Calculations on Al₂Cu₃PdZr₂ (space group P3m1) with r²SCAN+SOC yield a volume of 15.8 Å³ per atom.